Computed values

rev-vdW-DF2 run on Al(hfac)I2 adsorbed on Al/Cu-terminated θ-CuAl2(101), hfac: hexafluoroacetylacetonate (remark: some starts fell apart, so it may be short-lived) finished: ZPE change on adsorption = -0.05 eV, sum of net atomic Bader charges over the adsorbate = -1.40 e, change in work function due to adsorption of one adsorbate per 1.88 nm² = 0.68 eV, highest harmonic wavenumber of the adsorbate = 3105 cm-1
rev-vdW-DF2 run on AlH2(acac) adsorbed on Al-terminated Ni2Al3(10-11), acac: acetylacetonate (remark: a bond is so stretched that an adsorbate may be little more than its pieces) finished: ZPE change on adsorption = -0.02 eV, sum of net atomic Bader charges over the adsorbate = -2.18 e, change in work function due to adsorption of one adsorbate per 1.21 nm² = -0.01 eV, highest harmonic wavenumber of the adsorbate = 3056 cm-1
rev-vdW-DF2 run on AlH2(CH3) at Al-terminated ZrAl3(110) (D0₂₃ phase) finished: ZPE change on adsorption = 0.07 eV, sum of net atomic Bader charges over the adsorbate = -1.05 e, change in work function due to adsorption of one adsorbate per 1.47 nm² = 0.05 eV, highest harmonic wavenumber of the adsorbate = 3014 cm-1
rev-vdW-DF2 run on Al(C2H5)2Cp adsorbed on Al/Ru-terminated RuAl(110) (remark: an adsorbate's ring lies on the surface, and has nearly left its metal) finished: ZPE change on adsorption = -0.08 eV, sum of net atomic Bader charges over the adsorbate = -0.24 e, change in work function due to adsorption of one adsorbate per 1.77 nm² = -0.66 eV, highest harmonic wavenumber of the adsorbate = 3077 cm-1